Formula; Case; Theory; Remark; Energy relative to the stoichiometric interface (O2 reference at 0 K, uncorrected) [eV per O removed]
ferroelectric o-phase (Pca21) HfO2 (001) layer between two grounded Ti-terminated TiN (111) contacts; 8 cation planes thick, rock-salt TiN strained to fit the film, abrupt single-domain model, polarization counted from cubic fluorite, with 1/2 O removed for each outermost cation at its top interface, polarized toward the top interface; PBEsol with a finer k-mesh on r²SCAN+rVV10 geometries; "not checked against measurements; includes any change in the interface's reconstruction"; 5.22
a shorted capacitor of polar (Pca21) Hf0.5Zr0.5O2 (111) between Ir(111) electrodes; 6 cation planes thick, ordered alloy, fcc Ir strained to fit the film, abrupt single-domain model, polarization counted from cubic fluorite, with 1/2 O removed for each outermost cation at its top interface, polarized away from the top interface; r²SCAN+rVV10; "not checked against measurements; includes any change in the interface's reconstruction"; 3.16
ferroelectric o-phase (Pca21) ZrO2 (001) layer between two grounded Ti-terminated TiN (111) contacts; 8 cation planes thick, rock-salt TiN strained to fit the film, abrupt single-domain model, polarization counted from cubic fluorite, with 1 O removed for each outermost cation at its top interface, polarized away from the top interface; PBEsol with a finer k-mesh on r²SCAN+rVV10 geometries; "not checked against measurements; includes any change in the interface's reconstruction"; 5.32